Calculated properties

## thermal ALD of Ni2Al3 on Al-terminated Ni2Al3(10-11) from Ni(iPr-amd)2, then Al(CH3)3, then H2, doses: 10 Pa for 2 s then 100 Pa for 10 s then 100 Pa for 10 s, with 5 s purges, iPr-amd: N,N'-diisopropylacetamidinate
a mean-field microkinetic model on rev-vdW-DF2 (worse than guessing on published processes) results
remark: this model missed its lab check; the precursor already loosens a ligand as it lands; the model has no sink for the precursor's carbon, so any that stays limits growth; saturation is unsure, as dense layers rebuild the surface; no growth of Ni2Al3, with solid C favoured; that may be false, as this functional puts deposition too far uphill
net Al growth per cycle (200 °C): 0.00 atoms/nm²
net Ni growth per cycle (200 °C): 0.00 atoms/nm²
net Al growth per cycle (300 °C): 0.00 atoms/nm²
net Ni growth per cycle (300 °C): 0.00 atoms/nm²

## thermal ALD of CuAl2 on Al-terminated θ-CuAl2(001) from Cu(hfac)(vtms), then AlH3(N(CH3)3), doses: 10 Pa for 2 s then 100 Pa for 10 s, with 5 s purges, hfac: hexafluoroacetylacetonate, vtms: vinyltrimethylsilane, SiC5H12
a mean-field microkinetic model on rev-vdW-DF2 (worse than guessing on published processes) results
remark: this model missed its lab check; the model has no sink for the precursor's carbon, so any that stays limits growth; some by-products' volatility is assumed; saturation is unsure, as dense layers rebuild the surface; the cycles deposit an excess of the co-reactant's metal, off the film's composition, with solid Al2O3 favoured; the co-reactant alone keeps depositing its own metal
net Al growth per cycle (300 °C): 7.4e+06 atoms/nm²
net Cu growth per cycle (300 °C): 0.16 atoms/nm²

## thermal ALD of NiAl on Al-terminated NiAl(100) from Ni(dmap)2, then AlH(CH3)2, doses: 10 Pa for 2 s then 100 Pa for 10 s, with 5 s purges, dmap: 1-dimethylamino-2-propoxide
a mean-field microkinetic model on r2SCAN+rVV10//rev-vdW-DF2 (worse than guessing on published processes) results
remark: this model missed its lab check; growth from the precursor alone may be false; the precursor already loosens a ligand as it lands; the model has no sink for the precursor's carbon, so any that stays limits growth; saturation is unsure, as dense layers rebuild the surface; unlimited, CVD-like growth from an endless supply of gas, off the film's composition, with solid C favoured; the amount may depend on the film's assumed reach; the co-reactant alone keeps depositing its own metal; not yet steady
net Al growth per cycle (200 °C): 2900 atoms/nm²
net Ni growth per cycle (200 °C): 380 atoms/nm²